DFT results

the aqueous oxidation of the Si-C bond of Si(OH)2F-CH3 (a cluster model of a low-k organosilicate) by H2O2 with F⁻, 3 further explicit waters, etchant at 1 mol/L, its parts already together, multistep oxidation; ωB97M-V/C-PCM//B3LYP-D4 (remark: this method missed its lab check); Gibbs energy of the reactant complex relative to the separated reactants (25 °C): 2.0 kJ/mol; Gibbs energy of the first transition state relative to the separated reactants (Si-O forms and 2 H transfers, 25 °C): 58.2 kJ/mol; Gibbs energy of the intermediate relative to the separated reactants (adduct, 25 °C): 54.0 kJ/mol; Gibbs energy of the product complex relative to the separated reactants (25 °C): -329.9 kJ/mol
attack of the HO2⁻ anion on the Si-N bond of the silicon nitride model cluster Si(NHSiH3)(OH)2-NHSiH3 in aqueous solution, cleaving it with the O-O bond of the anion preserved, with 3 extra explicit water molecules and 1 M etchant, via an associative route; ωB97M-V/C-PCM//B3LYP-D4 (remark: this method missed its lab check); Gibbs energy of the reactant complex relative to the separated reactants (25 °C): -12.1 kJ/mol; Gibbs energy of the first transition state relative to the separated reactants (Si-O forms, 25 °C): 26.7 kJ/mol; Gibbs energy of the first intermediate relative to the separated reactants (adduct, 25 °C): 5.2 kJ/mol; Gibbs energy of the second transition state relative to the separated reactants (H transfer, 25 °C): 48.1 kJ/mol; Gibbs energy of the second intermediate relative to the separated reactants (adduct, 25 °C): 21.9 kJ/mol; Gibbs energy of the third transition state relative to the separated reactants (Si-N breaks, 25 °C): 21.7 kJ/mol
aqueous oxidation of the Si-As bond of SiH2(OH)-AsH2 (a cluster model of arsenic-doped silicon) by H2O2 with F⁻, 3 additional explicit water molecules, 1 M preassociated etchant, stepwise oxidation; r2SCAN-D4/SMD//B3LYP-D4 (remark: this method missed its lab check); Gibbs energy of the reactant complex relative to the separated reactants (25 °C): 8.1 kJ/mol; Gibbs energy of the first transition state relative to the separated reactants (Si-F forms, 25 °C): 40.3 kJ/mol; Gibbs energy of the first intermediate relative to the separated reactants (adduct, 25 °C): 16.7 kJ/mol; Gibbs energy of the second transition state relative to the separated reactants (Si-As breaks, 25 °C): 21.5 kJ/mol; Gibbs energy of the second intermediate relative to the separated reactants (with the bond broken and a new group on the center, 25 °C): 11.9 kJ/mol; Gibbs energy of the third transition state relative to the separated reactants (As-O forms, O-O breaks and 2 H transfers, 25 °C): 29.3 kJ/mol
the aqueous cleavage of the Si-C bond of SiF3-CH2CH2SiH3 (a cluster model of SiC or SiCO) by HF, 3 further explicit waters, etchant at 1 mol/L, associative path; ωB97M-V/C-PCM//B3LYP-D4 (remark: this method missed its lab check); Gibbs energy of the reactant complex relative to the separated reactants (25 °C): 37.5 kJ/mol; Gibbs energy of the first transition state relative to the separated reactants (Si-F forms and 2 H transfers, 25 °C): 58.6 kJ/mol; Gibbs energy of the intermediate relative to the separated reactants (adduct, 25 °C): 40.3 kJ/mol; Gibbs energy of the second transition state relative to the separated reactants (Si-O forms, Si-C breaks and 2 H transfers, 25 °C): 145.1 kJ/mol; Gibbs energy of the product complex relative to the separated reactants (25 °C): -72.2 kJ/mol
H3PO4 attack on Ga(OH)2(H2O)–OIn(OH)2(H2O) with rupture of the Ga–O bond in aqueous solution (molecular model of indium, gallium, zinc or tin oxides such as IGZO or ITO), explicit solvation by 3 further H2O, 1 mol dm⁻³ etchant, mechanism in which the metal first coordinates the new ligand; LC-ωPBE-D3(BJ)/SMD//B3LYP-D4 (remark: this method missed its lab check; includes the metal's uptake of water; the metal may hold too few waters; forms with a further bridge, which can be much lower, were left out); Gibbs energy of the reactant complex relative to the separated reactants (25 °C): -76.6 kJ/mol; Gibbs energy of the first transition state relative to the separated reactants (Ga-O forms and H transfer, 25 °C): -63.7 kJ/mol; Gibbs energy of the intermediate relative to the separated reactants (with the bond whole and a new group other than water on the metal, 25 °C): -90.6 kJ/mol; Gibbs energy of the second transition state relative to the separated reactants (Ga-O breaks, 25 °C): -44.5 kJ/mol; Gibbs energy of the product complex relative to the separated reactants (25 °C): -77.8 kJ/mol
oxidation of the Si–Ge bond in the SiGe cluster model SiH2(OH)-GeH3 by H2SO5 in aqueous solution, 3 additional explicit water molecules, 1 M preassociated etchant, stepwise oxidation; r2SCAN-D4/SMD//B3LYP-D4 (remark: this method missed its lab check); Gibbs energy of the reactant complex relative to the separated reactants (25 °C): 15.0 kJ/mol; Gibbs energy of the intermediate relative to the separated reactants (adduct, 25 °C): 37.8 kJ/mol; Gibbs energy of the second transition state relative to the separated reactants (Si-O forms, Ge-O forms, Si-Ge breaks, O-O breaks and H transfer, 25 °C): 50.6 kJ/mol; Gibbs energy of the product complex relative to the separated reactants (25 °C): -444.1 kJ/mol
the aqueous cleavage of the Si-C bond of SiF3-CH=CH2 (a cluster model of a low-k film, as made or after a plasma) by water, 3 further explicit waters, in pure water, associative path; LC-ωPBE-D3(BJ)/SMD//B3LYP-D4 (remark: this method missed its lab check); Gibbs energy of the reactant complex relative to the separated reactants (25 °C): 31.1 kJ/mol; Gibbs energy of the first transition state relative to the separated reactants (Si-O forms, 25 °C): 34.2 kJ/mol; Gibbs energy of the first intermediate relative to the separated reactants (adduct, 25 °C): 19.2 kJ/mol; Gibbs energy of the second transition state relative to the separated reactants (H transfer, 25 °C): 18.2 kJ/mol; Gibbs energy of the second intermediate relative to the separated reactants (adduct, 25 °C): 19.0 kJ/mol; Gibbs energy of the third transition state relative to the separated reactants (Si-O forms, Si-C breaks and 2 H transfers, 25 °C): 114.8 kJ/mol
Si–O bond cleavage in Si(OH)3-OH via acid hydrolysis with H3O⁺ in water, without additional explicit water molecules, etchant 1 mol L⁻¹, associative route; LC-ωPBE-D3(BJ)/SMD//B3LYP-D4 (remark: this method missed its lab check; with so few waters the separated reactants lie too high, so the etchant seems too reactive); Gibbs energy of the reactant complex relative to the separated reactants (25 °C): -3.4 kJ/mol; Gibbs energy of the first transition state relative to the separated reactants (Si-O forms, 25 °C): 46.3 kJ/mol; Gibbs energy of the intermediate relative to the separated reactants (adduct, 25 °C): 25.2 kJ/mol; Gibbs energy of the second transition state relative to the separated reactants (Si-O breaks, 25 °C): 46.0 kJ/mol; Gibbs energy of the product complex relative to the separated reactants (25 °C): -2.9 kJ/mol
Si-N bond scission by aqueous HF in Si(OH)3-NHSiH3 (a model cluster for Si3N4), etchant 1 mol dm⁻³, 1 additional explicit solvent water, associative mechanism; r2SCAN-D4/SMD//B3LYP-D4 (remark: this method missed its lab check); Gibbs energy of the reactant complex relative to the separated reactants (25 °C): 16.6 kJ/mol; Gibbs energy of the first transition state relative to the separated reactants (Si-F forms, 25 °C): 55.7 kJ/mol; Gibbs energy of the intermediate relative to the separated reactants (adduct, 25 °C): -19.6 kJ/mol; Gibbs energy of the second transition state relative to the separated reactants (Si-N breaks, 25 °C): -16.5 kJ/mol; Gibbs energy of the product complex relative to the separated reactants (25 °C): -45.0 kJ/mol
Si cluster model Si(OH)3-SiH2SiH3 undergoing Si-Si oxidation by aqueous peroxyacetic acid, 3 additional explicit water molecules, 1 M etchant, stepwise oxidation; PBE0-D3(BJ)/SMD//B3LYP-D4 (remark: this method missed its lab check); Gibbs energy of the reactant complex relative to the separated reactants (25 °C): 9.4 kJ/mol; Gibbs energy of the first transition state relative to the separated reactants (Si-O forms and H transfer, 25 °C): 64.4 kJ/mol; Gibbs energy of the intermediate relative to the separated reactants (adduct, 25 °C): 54.6 kJ/mol; Gibbs energy of the second transition state relative to the separated reactants (Si-O forms, Si-Si breaks and O-O breaks, 25 °C): 60.4 kJ/mol; Gibbs energy of the product complex relative to the separated reactants (25 °C): -504.4 kJ/mol
the aqueous cleavage of the In-O bond of InF2(H2O)-OIn(OH)2(H2O) (a cluster model of In2O3) by H2O2 (keeping its O-O bond), 3 further explicit waters, etchant at 1 mol/L, a path on which the metal first binds the new group; ωB97M-V/C-PCM//B3LYP-D4 (remark: this method missed its lab check; includes the metal's uptake of water; the metal may hold too few waters; forms with a further bridge, which can be much lower, were left out); Gibbs energy of the reactant complex relative to the separated reactants (25 °C): -92.5 kJ/mol; Gibbs energy of the first transition state relative to the separated reactants (In-O forms, 25 °C): -72.1 kJ/mol; Gibbs energy of the first intermediate relative to the separated reactants (with the bond whole and a new group other than water on the metal, 25 °C): -91.7 kJ/mol; Gibbs energy of the second intermediate relative to the separated reactants (with the bond whole and a new group other than water on the metal, 25 °C): -91.8 kJ/mol; Gibbs energy of the product complex relative to the separated reactants (25 °C): -70.4 kJ/mol
aqueous reaction of water with the ZrO2 model cluster Zr(OH)3-OZr(OH)3 that breaks the Zr–O bond, hydrolyzed in pure water, 4 more waters included explicitly; PBE0-D3(BJ)/SMD//B3LYP-D4 (remark: this method missed its lab check; includes the metal's uptake of water; the metal may hold too few waters; forms with a further bridge, which can be much lower, were left out); Gibbs energy of the reactant complex relative to the separated reactants (25 °C): -62.8 kJ/mol; Gibbs energy of the transition state relative to the separated reactants (Zr-O breaks, 25 °C): -17.9 kJ/mol; Gibbs energy of the product complex relative to the separated reactants (25 °C): -39.8 kJ/mol
Ge–Ge oxidation in Ge(OH)F2–GeH3 (Ge cluster model) by CH3CO3H(aq), 3 additional explicit water molecules, 1 M etchant, stepwise oxidation; PBE0-D3(BJ)/SMD//B3LYP-D4 (remark: this method missed its lab check); Gibbs energy of the reactant complex relative to the separated reactants (25 °C): 26.1 kJ/mol; Gibbs energy of the first intermediate relative to the separated reactants (with the bond broken and nothing in its place, 25 °C): 44.7 kJ/mol; Gibbs energy of the second intermediate relative to the separated reactants (with the bond broken and nothing in its place, 25 °C): 44.9 kJ/mol; Gibbs energy of the third transition state relative to the separated reactants (Ge-O forms, O-O breaks and 2 H transfers, 25 °C): 86.1 kJ/mol; Gibbs energy of the product complex relative to the separated reactants (25 °C): -324.5 kJ/mol
oxidation of the Si-H bond of SiH(GeH3)2-H (SiGe cluster model) by H2O2(aq) with HCl(aq), +3 explicit H2O, [preassociated etchant] = 1 M, one-step oxidation; PBE0-D3(BJ)/SMD//B3LYP-D4 (remark: this method missed its lab check); Gibbs energy of the reactant complex relative to the separated reactants (25 °C): 30.6 kJ/mol; Gibbs energy of the transition state relative to the separated reactants (Si-O forms, H-O forms, Si-H breaks, O-O breaks and H transfer, 25 °C): 118.6 kJ/mol; Gibbs energy of the product complex relative to the separated reactants (25 °C): -401.1 kJ/mol
aqueous reaction of the F⁻ ion with B(OH)2-OSi(OH)3 (a cluster representing borosilicate glass) that breaks the B-O bond, with 6 extra explicit water molecules and 1 M etchant, via an associative route; r2SCAN-D4/SMD//B3LYP-D4 (remark: this method missed its lab check); Gibbs energy of the reactant complex relative to the separated reactants (25 °C): -6.7 kJ/mol; Gibbs energy of the first transition state relative to the separated reactants (B-F forms, 25 °C): 18.3 kJ/mol; Gibbs energy of the intermediate relative to the separated reactants (adduct, 25 °C): -12.8 kJ/mol; Gibbs energy of the second transition state relative to the separated reactants (B-O breaks, 25 °C): 37.8 kJ/mol; Gibbs energy of the product complex relative to the separated reactants (25 °C): -6.5 kJ/mol
Ge-O bond scission in GeF3-OSi(OH)3 (Ge silicate cluster model) by H2O2 in water without O-O bond cleavage, with 3 extra explicit water molecules and 1 M etchant, via an associative route; ωB97M-V/C-PCM//B3LYP-D4 (remark: this method missed its lab check); Gibbs energy of the reactant complex relative to the separated reactants (25 °C): 26.8 kJ/mol; Gibbs energy of the first intermediate relative to the separated reactants (adduct, 25 °C): -13.1 kJ/mol; Gibbs energy of the second transition state relative to the separated reactants (Ge-O forms, 25 °C): -11.8 kJ/mol; Gibbs energy of the second intermediate relative to the separated reactants (adduct, 25 °C): -31.0 kJ/mol; Gibbs energy of the third transition state relative to the separated reactants (2 H transfers, 25 °C): -7.4 kJ/mol; Gibbs energy of the third intermediate relative to the separated reactants (adduct, 25 °C): -20.7 kJ/mol
H2SO4-assisted hydrolysis of the Si–O bond in the SiO2 cluster model Si(OSiH3)3-OH in aqueous solution, extra explicit H2O: 3, etchant: 1 mol/L, preassociated, mechanism: associative; ωB97M-V/SMD//B3LYP-D4 (remark: this method missed its lab check); Gibbs energy of the reactant complex relative to the separated reactants (25 °C): 22.3 kJ/mol; Gibbs energy of the first transition state relative to the separated reactants (Si-O forms and H transfer, 25 °C): 71.6 kJ/mol; Gibbs energy of the intermediate relative to the separated reactants (adduct, 25 °C): 67.0 kJ/mol; Gibbs energy of the second transition state relative to the separated reactants (Si-O breaks and H transfer, 25 °C): 72.7 kJ/mol; Gibbs energy of the product complex relative to the separated reactants (25 °C): 22.3 kJ/mol
aqueous-phase Si–O bond scission by HF + H3O⁺ in the SiO2 model cluster Si(OH)3-OSi(OSiH3)3, extra explicit H2O: 3, etchant: 1 mol/L, preassociated, mechanism: associative; r2SCAN-D4/SMD//B3LYP-D4 (remark: this method missed its lab check); Gibbs energy of the reactant complex relative to the separated reactants (25 °C): 27.8 kJ/mol; Gibbs energy of the first transition state relative to the separated reactants (Si-F forms and H transfer, 25 °C): 58.4 kJ/mol; Gibbs energy of the first intermediate relative to the separated reactants (adduct, 25 °C): 31.6 kJ/mol; Gibbs energy of the second intermediate relative to the separated reactants (adduct, 25 °C): 36.4 kJ/mol; Gibbs energy of the third transition state relative to the separated reactants (Si-O breaks, 25 °C): 42.3 kJ/mol; Gibbs energy of the product complex relative to the separated reactants (25 °C): 26.0 kJ/mol
the aqueous oxidation of the Ge-Si bond of GeH2(OH)-SiH3 (a cluster model of SiGe) by H2O2 with F⁻, 3 further explicit waters, etchant at 1 mol/L, its parts already together, multistep oxidation; ωB97M-V/C-PCM//B3LYP-D4 (remark: this method missed its lab check); Gibbs energy of the reactant complex relative to the separated reactants (25 °C): 15.9 kJ/mol; Gibbs energy of the first transition state relative to the separated reactants (Si-O forms and 2 H transfers, 25 °C): 64.8 kJ/mol; Gibbs energy of the intermediate relative to the separated reactants (with the bond whole, 25 °C): 47.0 kJ/mol; Gibbs energy of the second transition state relative to the separated reactants (Ge-O forms, Ge-Si breaks and O-O breaks, 25 °C): 67.8 kJ/mol; Gibbs energy of the product complex relative to the separated reactants (25 °C): -430.7 kJ/mol
aqueous H2O2 oxidation of the Si-C bond in a Si(OH)2F-CH3 cluster representing low-k SiCOH, 3 additional explicit water molecules, 1 M etchant, stepwise oxidation; LC-ωPBE-D3(BJ)/SMD//B3LYP-D4 (remark: this method missed its lab check); Gibbs energy of the reactant complex relative to the separated reactants (25 °C): 23.3 kJ/mol; Gibbs energy of the intermediate relative to the separated reactants (adduct, 25 °C): 81.8 kJ/mol; Gibbs energy of the second transition state relative to the separated reactants (C-O forms, Si-C breaks and O-O breaks, 25 °C): 182.9 kJ/mol; Gibbs energy of the product complex relative to the separated reactants (25 °C): -312.4 kJ/mol
the aqueous cleavage of the Si-N bond of Si(NHSiH3)(OH)2-NHSiH3 (a cluster model of silicon nitride) by F⁻ with NH4⁺, 3 further explicit waters, etchant at 1 mol/L, its parts already together, associative path; ωB97M-V/C-PCM//B3LYP-D4 (remark: this method missed its lab check); Gibbs energy of the reactant complex relative to the separated reactants (25 °C): 18.1 kJ/mol; Gibbs energy of the first transition state relative to the separated reactants (Si-F forms, 25 °C): 47.8 kJ/mol; Gibbs energy of the first intermediate relative to the separated reactants (adduct, 25 °C): 28.2 kJ/mol; Gibbs energy of the second transition state relative to the separated reactants (H transfer, 25 °C): 45.1 kJ/mol; Gibbs energy of the second intermediate relative to the separated reactants (adduct, 25 °C): 16.6 kJ/mol; Gibbs energy of the third transition state relative to the separated reactants (Si-N breaks, 25 °C): 18.6 kJ/mol
the aqueous cleavage of the W-N bond of WO2(OH)-NHWO2OH (a cluster model of the oxidised surface of a nitride of W) by H3PO4, 3 further explicit waters, etchant at 1 mol/L, a path on which the metal first binds the new group; ωB97M-V/SMD//B3LYP-D4 (remark: this method missed its lab check; includes the metal's uptake of water; the metal may hold too few waters; forms with a further bridge, which can be much lower, were left out); Gibbs energy of the reactant complex relative to the separated reactants (25 °C): -39.6 kJ/mol; Gibbs energy of the first transition state relative to the separated reactants (W-O forms and H transfer, 25 °C): -19.6 kJ/mol; Gibbs energy of the first intermediate relative to the separated reactants (with the bond whole and a new group other than water on the metal, 25 °C): -67.0 kJ/mol; Gibbs energy of the second transition state relative to the separated reactants (W-O forms, 25 °C): -43.8 kJ/mol; Gibbs energy of the second intermediate relative to the separated reactants (with the bond whole and a new group other than water on the metal, 25 °C): -58.9 kJ/mol; Gibbs energy of the product complex relative to the separated reactants (25 °C): -113.9 kJ/mol
the aqueous oxidation of the Ge-H bond of Ge(SiH3)3-H (a cluster model of SiGe) by H2O2 with HF, 3 further explicit waters, etchant at 1 mol/L, its parts already together, one-step oxidation; r2SCAN-D4/SMD//B3LYP-D4 (remark: this method missed its lab check); Gibbs energy of the reactant complex relative to the separated reactants (25 °C): 28.5 kJ/mol; Gibbs energy of the transition state relative to the separated reactants (Ge-O forms, H-O forms, Ge-H breaks, O-O breaks and H transfer, 25 °C): 78.7 kJ/mol; Gibbs energy of the product complex relative to the separated reactants (25 °C): -333.6 kJ/mol
aqueous reaction Si(OH)3-NHSiH3 + F⁻ (Si–N cleavage, SiN_x cluster model), with 2 extra explicit water molecules and 1 M etchant, via an associative route; LC-ωPBE-D3(BJ)/SMD//B3LYP-D4 (remark: this method missed its lab check); Gibbs energy of the reactant complex relative to the separated reactants (25 °C): 4.8 kJ/mol; Gibbs energy of the first transition state relative to the separated reactants (Si-F forms, 25 °C): 21.1 kJ/mol; Gibbs energy of the first intermediate relative to the separated reactants (adduct, 25 °C): 18.9 kJ/mol; Gibbs energy of the second transition state relative to the separated reactants (H transfer, 25 °C): 53.3 kJ/mol; Gibbs energy of the second intermediate relative to the separated reactants (adduct, 25 °C): 55.2 kJ/mol; Gibbs energy of the third intermediate relative to the separated reactants (adduct, 25 °C): 40.4 kJ/mol